Computed values

compound, space group, system, theory, remark, E_surf [J/m^2], experiment
Bi2Se3, Pnma, "(100) surface, 11.7 Å film", PBEsol, -, 0.15, -
(11-20)-oriented GeSiCSn surface, R3m, thickness t = 7.5 Å, PBE, doubtful: it includes the strain energy of another functional's geometry, 1.10, -
Si5C3, Cm, "(010) surface, 8.0 Å film", r²SCAN, doubtful: it includes the strain energy of another functional's geometry, 1.16, -
(110)-oriented SnNiCuAg surface, F-43m, thickness t = 8.9 Å, PET-OMat-S (machine-learned potential), -, 0.78, -
(010)-oriented orthorhombic Ni2Si surface, -, thickness t = 7.4 Å, PBEsol, -, 2.27, -
WC-type NbN, P-6m2, "(11-20) surface, 8.9 Å film", PBE, -, 2.86, -
(110)-oriented Al2AgTi surface, P4/mmm, thickness t = 4.1 Å, PET-OMAD-S (machine-learned potential), -, 1.47, -
TaGe2Sb, R3m, "(11-20) surface, 5.5 Å film", PBEsol, -, 0.85, -
wurtzite AlAs, P63mc, "(11-20) surface, 8.0 Å film", PET-MAD-S 1.6 (machine-learned potential), -, 0.76, -
(10-10)-oriented hcp Ag surface, P6_3/mmc, thickness t = 12.3 Å, PBEsol, -, 1.02, Ag (Fm-3m): mean surface energy 1.14 J/m²
Al2CS, R3m, "(11-20) surface, 6.9 Å film", PBEsol, doubtful: it includes the strain energy of another functional's geometry, 1.30, -
MgZnSe2, P63mc, "(10-10) surface, 3.6 Å film", PET-OMAD-S (machine-learned potential), -, 0.34, -
(100)-oriented NiCoFe2 surface, I-4m2, thickness t = 6.9 Å, MEAM (force field), -, 2.30, -
(001)-oriented FeCo surface, Imma, thickness t = 4.0 Å, PET-OMat-S (machine-learned potential), -, 2.23, -
(100)-oriented Au5Li2 surface, C2/m, thickness t = 9.4 Å, PBEsol, -, 0.79, -
(11-20)-oriented TiAs surface, P6_3/mmc, thickness t = 7.3 Å, PW91, doubtful: it includes the strain energy of another functional's geometry, 1.33, -
(110)-oriented body-centered cubic Mo surface, -, thickness t = 13.4 Å, PET-MAD-S 1.6 (machine-learned potential), -, 3.02, Mo (Im-3m): mean surface energy 1.96 J/m² (solid at melting point)
(010)-oriented WTa2CN2 surface, Amm2, thickness t = 17.5 Å, PBEsol, -, 3.57, -
(010)-oriented WTaGe2Si2 surface, Amm2, thickness t = 9.3 Å, PBE, doubtful: it includes the strain energy of another functional's geometry, 1.91, -
AgAl3, C2/m, "(001) surface, 9.6 Å film", PET-OMAD-S (machine-learned potential), -, 0.97, -
(10-10)-oriented wurtzite MgTe surface, -, thickness t = 12.0 Å, LDA, doubtful: it includes the strain energy of another functional's geometry, 0.38, -
(010)-oriented V2Hf2CN3 surface, C2/m, thickness t = 6.1 Å, PET-MAD-S 1.6 (machine-learned potential), -, 2.74, -
MoGe2, Pnma, "(100) surface, 9.5 Å film", WC, doubtful: it includes the strain energy of another functional's geometry, 2.00, -
(001)-oriented ordered PdTe0.5S1.5 surface, P2_1, thickness t = 12.4 Å, PBE, "doubtful: the cells may differ in a second way, such as a distortion that only some of them made, so their differences needn't come from the stated change", -0.21, -